Calculated properties

Formula; Case; Method; Remark; Result
amorphous indium zinc oxide with an atomic In:Zn ratio of 1:2; O atom (of those within 4 Å) whose 1s level changes most at an O vacancy (charge 0); r²SCAN with half a core hole; "such values missed their lab check; a learned potential made the glass; some sites may ionize in a larger cell; some sites aren't minima in HSE06; some sites include a lasting rearrangement of the glass"; "site-averaged oxygen K-edge X-ray absorption onset for the 9 atoms bound to 1 indium and 3 zinc (taken at 0.25 Mb after 1 eV broadening and calibration to the experimental peak of ZnO) 531.40 eV; O K-edge XAS centroid (528–548 eV, 1 eV broadening, calibrated to the measured ZnO peak, averaged over 26 sites) 538.56 eV; spectral centre of mass of the O K-edge absorption (528 to 548 eV, 1 eV smearing, calibrated using the measured peak of ZnO, minimum among 26 sites) 538.09 eV; centre of gravity of the oxygen K-edge X-ray absorption from 528 to 548 eV, with 1 eV broadening and the energy scale set by the measured ZnO peak, largest of 26 site values 538.99 eV; site-to-site variation (1σ) in the O K-edge XAS centroid energy across 26 sites 0.24 eV; normalized first moment of the O K-edge XAS (528 to 548 eV, 1 eV broadening, aligned to the measured ZnO peak), averaged across the 8 sites with bonds to 2 In and 2 Zn 538.40 eV"
Ga₂O₃ in the amorphous state; "O atom (neighbours Ga at 1.85 Å (which has 5 O), Ga at 1.89 Å (4 O), Ga at 1.90 Å (5 O); 2.39 Å from the defect) at an O vacancy (charge +2; the missing O was bonded to 4 Ga; nearest metals Ga at 2.0 Å, Ga at 2.1 Å, Ga at 2.5 Å, Ga at 2.7 Å and Ga at 3.1 Å), 1 eV broadening, energy scale calibrated to ZnO's measured peak"; r²SCAN with half a core hole; "such values missed their lab check; a learned potential made the glass"; "O K-edge absorption threshold (taken at a cross-section of 0.25 Mb) 533.33 eV; absorption-weighted mean photon energy ⟨E⟩ at the O K edge from 528 to 548 eV 539.44 eV; O K-edge NEXAFS peak position (1st of 3) 535.5 eV; energy of the 2nd of 3 maxima in the oxygen K-edge X-ray absorption spectrum 538.0 eV; energy position of peak 3 of 3 in the O K-edge absorption spectrum 546.0 eV"
melt-quenched amorphous InGaZnO₄ (quench rate 270 K/ps); "O atom (neighbours Ga at 1.82 Å (which has 4 O), Ga at 1.86 Å (4 O), Zn at 1.98 Å (5 O); 3.28 Å from the defect) at an O vacancy (charge 0; the missing O was bonded to 2 In and 2 Zn; nearest metals In at 1.4 Å, Zn at 2.0 Å, Zn at 2.0 Å, Zn at 3.3 Å and Ga at 3.3 Å), 1 eV broadening, energy scale calibrated to ZnO's measured peak"; r²SCAN with a full core hole; "such values missed their lab check; a learned potential made the glass; the structure isn't a minimum in HSE06; includes a lasting rearrangement of the glass"; "O K-edge absorption threshold (taken at a cross-section of 0.25 Mb) 532.74 eV; absorption-weighted mean photon energy ⟨E⟩ at the O K edge from 528 to 548 eV 538.86 eV; E_peak of the O K-edge absorption (single peak) 535.1 eV"
amorphous In-Ga-Zn oxide (In:Ga:Zn = 2:3:1); "O atom (neighbours Ga at 1.95 Å (which has 5 O), Zn at 1.99 Å (4 O), In at 2.13 Å (6 O); 3.48 Å from the defect) at an O vacancy (charge 0; the missing O was bonded to 1 In and 2 Ga; nearest metals In at 1.4 Å, Ga at 2.0 Å, Ga at 2.5 Å, Zn at 3.5 Å and Ga at 3.5 Å), 1 eV broadening, energy scale calibrated to ZnO's measured peak"; r²SCAN with a full core hole; "such values missed their lab check; a learned potential made the glass"; "O K-edge absorption threshold (taken at a cross-section of 0.25 Mb) 531.99 eV; absorption-weighted mean photon energy ⟨E⟩ at the O K edge from 528 to 548 eV 538.28 eV; O K-edge NEXAFS peak position (1st of 2) 534.4 eV; energy of the 2nd of 2 maxima in the oxygen K-edge X-ray absorption spectrum 539.5 eV"